Calculated properties

amorphous indium gallium zinc oxide with an atomic ratio of In:Ga:Zn = 1:1:2, Ga atom (neighbours O at 1.85, 1.86 and 1.86 Å; H at 1.58 Å; nearest metal Zn at 2.89 Å; 1.58 Å from the defect) at interstitial H (charge -1; as H on metal; nearest metals Ga at 1.6 Å, Zn at 2.1 Å, Zn at 3.0 Å, In at 3.2 Å and Zn at 3.3 Å)
functional: HSE06 on r²SCAN geometries
remark: such values missed their lab check; a learned potential made the glass; usually not the lowest form at this charge; includes a lasting rearrangement of the glass
gallium-71 quadrupolar coupling C_Q: -16.2 MHz
EFG asymmetry parameter η: 0.34

In-Ga-O in the amorphous phase (In:Ga at. ratio 3:1), Ga atom (bonded to 5 O; 2.75 Å from the defect) at an O vacancy (charge +2; the missing O was bonded to 1 In and 2 Ga; nearest metals Ga at 2.1 Å, In at 2.3 Å, Ga at 2.8 Å, In at 3.4 Å and Ga at 3.4 Å)
functional: r2SCAN meta-GGA
remark: such values missed their lab check; a learned potential made the glass; includes a lasting rearrangement of the glass
gallium-71 quadrupolar coupling C_Q: 31.4 MHz
EFG asymmetry parameter η: 0.41

InGaZnO4 quenched into the amorphous state at 270 K ps⁻¹, Ga atom (neighbours O at 1.84, 1.86 and 1.87 Å; H at 1.59 Å; nearest metal Zn at 2.93 Å; 1.59 Å from the defect) at an O vacancy holding one H (charge -1; as H on metal; the missing O was bonded to 2 In, 1 Ga and 1 Zn; nearest metals Ga at 1.8 Å, Zn at 1.9 Å, In at 2.3 Å, In at 3.5 Å and In at 3.6 Å)
functional: r2SCAN meta-GGA
remark: such values missed their lab check; a learned potential made the glass; metals trap two of the electrons, and in HSE06 such forms are almost never as stable as charge +1; includes a lasting rearrangement of the glass
gallium-71 quadrupolar coupling C_Q: 18.3 MHz
EFG asymmetry parameter η: 0.87

In-Ga-O in the amorphous phase (In:Ga at. ratio 1:5), Ga atom (bonded to 4 O at 1.82 to 1.87 Å) (the higher in coupling of 2 such), pristine, quenched model 2
functional: r²SCAN with semicore states
remark: such values missed their lab check; a learned potential made the glass
gallium-71 quadrupolar coupling C_Q: 22.8 MHz

amorphous indium gallium zinc oxide with an atomic ratio of In:Ga:Zn = 1:2:1, Ga atom (bonded to 4 O; 2.46 Å from the defect) at an O vacancy (charge +2; the missing O was bonded to 3 Ga; nearest metals Ga at 2.5 Å, Ga at 2.6 Å, Ga at 2.8 Å, Zn at 3.5 Å and Ga at 3.6 Å)
functional: LAK on r²SCAN geometries
remark: such values missed their lab check; a learned potential made the glass; includes a lasting rearrangement of the glass
gallium-71 quadrupolar coupling C_Q: 22.6 MHz

amorphous indium gallium zinc oxide with an atomic ratio of In:Ga:Zn = 1:3:6, Ga atom (bonded to 4 O; 3.89 Å from the defect) at interstitial H (charge -1; as a hydroxyl; nearest metals Zn at 2.3 Å, Zn at 2.4 Å, Ga at 2.4 Å, Zn at 2.7 Å and Zn at 2.9 Å)
functional: r2SCAN meta-GGA
remark: such values missed their lab check; a learned potential made the glass; metals trap two of the electrons, and in HSE06 such forms are almost never as stable as charge +1
gallium-71 quadrupolar coupling C_Q: 23.5 MHz
EFG asymmetry parameter η: 0.75

Ga-Zn-O in the amorphous phase (Ga:Zn at. ratio 2:1), Ga atom (bonded to 4 O; 2.32 Å from the defect) at an O vacancy holding one H (charge +1; as H on metal; the missing O was bonded to 3 Ga; nearest metals Ga at 1.8 Å, Ga at 2.0 Å, Ga at 2.3 Å, Ga at 3.3 Å and Zn at 3.4 Å)
functional: r2SCAN meta-GGA
remark: such values missed their lab check; a learned potential made the glass; the sign means little, as η is near 1
gallium-71 quadrupolar coupling C_Q: 27.1 MHz
EFG asymmetry parameter η: 0.94

Ga-Zn-O in the amorphous phase (Ga:Zn at. ratio 5:1), Ga atom (bonded to 5 O; 3.43 Å from the defect) at interstitial H (charge +1; as a hydroxyl; nearest metals Ga at 2.5 Å, Zn at 2.6 Å, Ga at 2.8 Å, Ga at 3.4 Å and Zn at 3.5 Å)
functional: r2SCAN meta-GGA
remark: such values missed their lab check; a learned potential made the glass; includes a lasting rearrangement of the glass; the sign means little, as η is near 1
gallium-71 quadrupolar coupling C_Q: -10.6 MHz
EFG asymmetry parameter η: 0.97

In-Ga-O in the amorphous phase (In:Ga at. ratio 1:2), Ga atom (bonded to 4 O; to 5 O without the defect; 2.49 Å from the defect) at an O vacancy holding two H (charge +2; as one H on metal and a hydroxyl; the missing O was bonded to 1 In and 2 Ga; nearest metals Ga at 1.8 Å, In at 2.1 Å, Ga at 2.2 Å, In at 3.3 Å and Ga at 3.6 Å)
functional: HSE06 on r²SCAN geometries
remark: such values missed their lab check; a learned potential made the glass; the structure isn't a minimum in HSE06
gallium-71 quadrupolar coupling C_Q: 29.9 MHz

non-crystalline Ga2O3, Ga atom (bonded to 4 O; to 5 O without the defect; 2.85 Å from the defect) at interstitial H (charge -1; as H on metal; nearest metals Ga at 1.6 Å, Ga at 1.9 Å, Ga at 2.8 Å, Ga at 2.9 Å and Ga at 2.9 Å)
functional: r2SCAN meta-GGA
remark: such values missed their lab check; a learned potential made the glass; usually not the lowest form at this charge
gallium-71 quadrupolar coupling C_Q: -20.5 MHz
EFG asymmetry parameter η: 0.53

amorphous indium gallium zinc oxide with an atomic ratio of In:Ga:Zn = 2:1:1, Ga atom (bonded to 4 O; 3.61 Å from the defect) at interstitial H (charge -1; as H on metal; nearest metals In at 1.8 Å, In at 1.9 Å, Ga at 2.8 Å, In at 3.4 Å and Ga at 3.5 Å)
functional: LAK on r²SCAN geometries
remark: such values missed their lab check; a learned potential made the glass; usually not the lowest form at this charge
gallium-71 quadrupolar coupling C_Q: 21.2 MHz

amorphous indium gallium zinc oxide with an atomic ratio of In:Ga:Zn = 1:3:2, Ga atom (bonded to 4 O at 1.79 to 1.89 Å), pristine, quenched model 2
functional: r²SCAN with semicore states
remark: such values missed their lab check; a learned potential made the glass
gallium-71 quadrupolar coupling C_Q: -18.9 MHz

amorphous In-Ga-Zn oxide (In:Ga:Zn = 1:1:4), Ga atom (bonded to 3 O and 1 H; to 4 O without the defect; 1.91 Å from the defect) at an O vacancy holding two H (charge +2; as one H on metal and a hydroxyl; the missing O was bonded to 2 Ga and 1 Zn; nearest metals Ga at 1.8 Å, Zn at 1.9 Å, Ga at 2.0 Å, Ga at 3.2 Å and Ga at 3.4 Å)
functional: LAK on r²SCAN geometries
remark: such values missed their lab check; a learned potential made the glass
gallium-71 quadrupolar coupling C_Q: 39.7 MHz

amorphous indium gallium zinc oxide with an atomic ratio of In:Ga:Zn = 4:2:3, Ga atom (bonded to 5 O at 1.83 to 2.01 Å), pristine, quenched model 5
functional: r2SCAN meta-GGA
remark: such values missed their lab check; a learned potential made the glass
gallium-71 quadrupolar coupling C_Q: 9.2 MHz
EFG asymmetry parameter η: 0.83

In-Ga-O in the amorphous phase (In:Ga at. ratio 1:1), Ga atom (bonded to 4 O at 1.82 to 1.88 Å), pristine, quenched model 1
functional: HSE06 on r²SCAN geometries
remark: such values missed their lab check; a learned potential made the glass
gallium-71 quadrupolar coupling C_Q: 11.7 MHz

amorphous indium gallium zinc oxide with an atomic ratio of In:Ga:Zn = 2:3:1, Ga atom (bonded to 4 O; 3.37 Å from the defect) at an O vacancy holding two H (charge +2; as one H on metal and a hydroxyl; the missing O was bonded to 2 In, 1 Ga and 1 Zn; nearest metals Ga at 1.8 Å, In at 2.2 Å, Zn at 2.5 Å, In at 2.5 Å and In at 3.6 Å)
functional: r2SCAN meta-GGA
remark: such values missed their lab check; a learned potential made the glass
gallium-71 quadrupolar coupling C_Q: 12.1 MHz
EFG asymmetry parameter η: 0.20

amorphous indium gallium zinc oxide with an atomic ratio of In:Ga:Zn = 1:4:1, Ga atom (bonded to 4 O at 1.80 to 1.86 Å), pristine, quenched model 1
functional: HSE06 on r²SCAN geometries
remark: such values missed their lab check; a learned potential made the glass
gallium-71 quadrupolar coupling C_Q: 12.1 MHz

amorphous In-Ga-Zn oxide (In:Ga:Zn = 2:2:1), Ga atom (bonded to 4 O and 1 H; to 4 O without the defect; 2.11 Å from the defect) at interstitial H (charge -1; as H on metal; nearest metals In at 2.0 Å, Ga at 2.1 Å, In at 2.2 Å, Ga at 2.6 Å and Ga at 3.0 Å)
functional: LAK on r²SCAN geometries
remark: such values missed their lab check; a learned potential made the glass; usually not the lowest form at this charge
gallium-71 quadrupolar coupling C_Q: -15.8 MHz

Ga-Zn-O in the amorphous phase (Ga:Zn at. ratio 1:1), Ga atom (bonded to 4 O; 3.77 Å from the defect) at an O vacancy (charge +2; the missing O was bonded to 1 Ga and 3 Zn; nearest metals Zn at 2.0 Å, Zn at 2.3 Å, Zn at 2.5 Å, Ga at 3.2 Å and Ga at 3.2 Å)
functional: r2SCAN meta-GGA
remark: such values missed their lab check; a learned potential made the glass; includes a lasting rearrangement of the glass
gallium-71 quadrupolar coupling C_Q: -25.3 MHz
EFG asymmetry parameter η: 0.54

In-Ga-O in the amorphous phase (In:Ga at. ratio 2:1), Ga atom (bonded to 5 O; 3.81 Å from the defect) at an O vacancy holding one H (charge +1; as H on metal; the missing O was bonded to 2 In and 1 Ga; nearest metals Ga at 1.9 Å, In at 2.0 Å, In at 2.1 Å, Ga at 3.4 Å and In at 3.6 Å)
functional: LAK on r²SCAN geometries
remark: such values missed their lab check; a learned potential made the glass
gallium-71 quadrupolar coupling C_Q: 18.5 MHz